First-principles data

| Formula | Symmetry | System | Functional | Remark | Result |
|---|---|---|---|---|---|
| trigonal ordered Hf0.75Zr0.25S1.25Te0.75 | P3m1 | +2.4% biaxial strain in the (0001) plane | sX-LDA | doubtful: the gap is so narrow that the bands may be crossed or inverted | calculated band gap 0.13 eV |
| cubic ordered SrHf0.5Ti0.5O3 | Fm-3m | at 10 GPa | PBEsol | doubtful | direction-averaged hole mass m_h (harmonic mean) 1.150 m_e |
| trigonal ordered Hf0.5Ti1.5Sn | P3m1 | - | r²SCAN | - | D(E) averaged from about 0.4 eV below to about 0.4 eV above E_F 0.738 states/eV per atom; E − E(P-6m2 ordering) -34.08 meV atom⁻¹ |
| trigonal PtAgB | P-3m1 | -2% uniaxial strain along [11-20] | LDA | doubtful: the cells may differ in a second way, such as a distortion that only some of them made, so their differences needn't come from the stated change | D(E) averaged from about 0.4 eV below to about 0.4 eV above E_F 0.341 states/eV per atom |
| trigonal Sn2Au2YCa | P-3m1 | - | PBEsol | - | min. optical phonon freq. at Γ (imag. as negative) -67.22 cm^-1 |
| triclinic ordered RuAsTe0.5Se0.5 | P-1 | - | GLLB-SC | - | calculated band gap 1.16 eV |
| tetragonal Cu4La4O4SSe3 | P4mm | +0.8% uniaxial strain along [110] | PBEsol | - | volume per atom 17.2 Å^3/atom |
| La4Tl3 | R-3 | - | PET-MAD-S 1.6 (machine-learned potential) | - | formation enthalpy -0.50 eV per atom |